First-principles data

Calculations on amorphous W76Mo24 with DFT-r2SCAN (remark: a learned potential made the glass; some cells are partly ordered) yield a 300 K resistivity by the Kubo-Greenwood (KG) method of 126 micro-ohm cm.
With DFT-r2SCAN, we obtain for Mo58Si12B6N24 glass (at.%) (remark: a learned potential made the glass) a 300 K resistivity by the Kubo-Greenwood (KG) method of 200 micro-ohm cm.
With DFT-r2SCAN, we obtain for glassy W50Nb32Ni18 (at.%) (remark: a learned potential made the glass; some cells are partly ordered) a 300 K resistivity by the Kubo-Greenwood (KG) method of 131 micro-ohm cm.
Calculations on amorphous Ni50B35Ta15 with DFT-r2SCAN (remark: a learned potential made the glass) yield a 300 K resistivity by the Kubo-Greenwood (KG) method of 180 micro-ohm cm.
Calculations on amorphous Zr67Ti33 with DFT-r2SCAN (remark: a learned potential made the glass; some cells are partly ordered) yield a 300 K resistivity by the Kubo-Greenwood (KG) method of 154 micro-ohm cm.
Calculations on glassy W50Ta24B26 (at.%) with DFT-r2SCAN (remark: a learned potential made the glass) yield a 300 K resistivity by the Kubo-Greenwood (KG) method of 174 micro-ohm cm.
With DFT-r2SCAN, we obtain for glassy Zr64Cu36 (at.%) (remark: a learned potential made the glass) a 300 K resistivity by the Kubo-Greenwood (KG) method of 165 micro-ohm cm.
Calculations on amorphous W79B21 with DFT-r2SCAN (remark: a learned potential made the glass) yield a 300 K resistivity by the Kubo-Greenwood (KG) method of 158 micro-ohm cm.
Calculations on glassy Zr73Si27 (at.%) with DFT-r2SCAN (remark: a learned potential made the glass) yield a 300 K resistivity by the Kubo-Greenwood (KG) method of 178 micro-ohm cm.
With DFT-r2SCAN, we obtain for glassy Zr63Ti37 (at.%) (remark: a learned potential made the glass; some cells are partly ordered) a 300 K resistivity by the Kubo-Greenwood (KG) method of 159 micro-ohm cm.
With DFT-r2SCAN, we obtain for glassy Cu61Si39 (at.%) (remark: a learned potential made the glass; some cells are partly ordered) a 300 K resistivity by the Kubo-Greenwood (KG) method of 143 micro-ohm cm.
Calculations on glassy W70B30 (at.%) with DFT-r2SCAN (remark: a learned potential made the glass) yield a 300 K resistivity by the Kubo-Greenwood (KG) method of 164 micro-ohm cm.
Calculations on Mo47W20N33 glass (at.%) with DFT-r2SCAN (remark: a learned potential made the glass) yield a 300 K resistivity by the Kubo-Greenwood (KG) method of 188 micro-ohm cm.
With DFT-r2SCAN, we obtain for amorphous Ta65Ni35 (remark: a learned potential made the glass) a 300 K resistivity by the Kubo-Greenwood (KG) method of 159 micro-ohm cm.
With DFT-r2SCAN, we obtain for glassy Ca70Zr30 (at.%) (remark: a learned potential made the glass; the alloy has partly unmixed) a 300 K resistivity by the Kubo-Greenwood (KG) method of 117 micro-ohm cm.
With DFT-r2SCAN, we obtain for glassy Ni50Mo32W18 (at.%) (remark: a learned potential made the glass; some cells are partly ordered) a 300 K resistivity by the Kubo-Greenwood (KG) method of 125 micro-ohm cm.
Calculations on glassy W58Ta5B37 (at.%) with DFT-r2SCAN (remark: a learned potential made the glass) yield a 300 K resistivity by the Kubo-Greenwood (KG) method of 170 micro-ohm cm.
With DFT-r2SCAN, we obtain for glassy W59Mo31B10 (at.%) (remark: a learned potential made the glass; some cells are partly ordered) a 300 K resistivity by the Kubo-Greenwood (KG) method of 139 micro-ohm cm.
Calculations on glassy Ni56Mo21B23 (at.%) with DFT-r2SCAN (remark: a learned potential made the glass) yield a 300 K resistivity by the Kubo-Greenwood (KG) method of 144 micro-ohm cm.
Calculations on glassy Zr59Ta34Ni7 (at.%) with DFT-r2SCAN (remark: a learned potential made the glass) yield a 300 K resistivity by the Kubo-Greenwood (KG) method of 142 micro-ohm cm.
Calculations on glassy Mo52Ta26Si22 (at.%) with DFT-r2SCAN (remark: a learned potential made the glass) yield a 300 K resistivity by the Kubo-Greenwood (KG) method of 158 micro-ohm cm.
Calculations on glassy Mo60Y24Ti16 (at.%) with DFT-r2SCAN (remark: a learned potential made the glass) yield a 300 K resistivity by the Kubo-Greenwood (KG) method of 150 micro-ohm cm.
Calculations on glassy W74B26 (at.%) with DFT-r2SCAN (remark: a learned potential made the glass) yield a 300 K resistivity by the Kubo-Greenwood (KG) method of 160 micro-ohm cm.
With DFT-r2SCAN, we obtain for glassy Mo61Ti26Al13 (at.%) (remark: a learned potential made the glass; some cells are partly ordered) a 300 K resistivity by the Kubo-Greenwood (KG) method of 135 micro-ohm cm.